formula	space group	system	functional	mean density of states in a window of roughly ±0.2 eV centred on EF [states/eV per atom]
HfTaGe (001)	No. 139	14.6 Å thick layer	HISS	0.307